First-principles data

Task: estimate the DFT-HSE06 result for a Co dopant on a Zr site in baddeleyite (ZrO2) (charge +2, spin 5/2, about C1 symmetry, nucleus: Co with 6 O at 1.73 to 2.18 Å, part of the defect and with the most spin) (remark: transition-metal guests' couplings missed their lab check; a lower, rearranged state exists; the ground state is unsure; the orbital term is left out, and may be large).
Answer: isotropic ⁵⁹Co hyperfine coupling a -52.5 MHz and axial ⁵⁹Co hyperfine coupling b (A∥ = a + 2b) -24.6 MHz

Q: What does DFT-HSE06 give for a Co dopant on a Hf site in HfSiO4 (I41/amd, No. 141) (charge 0, spin 5/2, about Cs symmetry, nucleus: Co with 6 O at 1.98 to 2.12 Å, part of the defect and with the most spin) (remark: transition-metal guests' couplings missed their lab check; the orbital term is left out, and may be large)?
A: The isotropic ⁵⁹Co hyperfine coupling a is -142 MHz and the axial ⁵⁹Co hyperfine coupling b (A∥ = a + 2b) is 34.6 MHz.

Task: estimate the r²SCAN on HSE06 geometries result for a Co dopant on a Si site in Si2N2O (Cmc21, No. 36) (charge -1, spin 2, about C1 symmetry, nucleus: Co with 1 O at 1.79 Å and 3 N at 1.88 Å, part of the defect and with the most spin) (remark: transition-metal guests' couplings missed their lab check; the orbital term is left out, and may be large; in a test radical the isotropic part was over 25% off the all-electron value).
Answer: isotropic ⁵⁹Co hyperfine coupling a -114 MHz and axial ⁵⁹Co hyperfine coupling b (A∥ = a + 2b) 35.3 MHz

Task: estimate the PBEsol on HSE06 geometries result for a Co dopant on a Ti site in tetragonal TiSrO3 (charge +1, spin 1, about C1 symmetry, nucleus: Co with 6 O at 1.75 to 1.99 Å, part of the defect and with the most spin) (remark: transition-metal guests' couplings missed their lab check; a lower, rearranged state exists; some of the distortion may be the host's own; the orbital term is left out, and may be large).
Answer: isotropic ⁵⁹Co hyperfine coupling a -87.5 MHz and axial ⁵⁹Co hyperfine coupling b (A∥ = a + 2b) 60.0 MHz